Simulation summary

Q: What does PBE give for trigonal ReNbS2Se2 in P3m1 (remark: doubtful: it includes the strain energy of another functional's geometry)?
A: The formation energy is -0.56 eV per atom.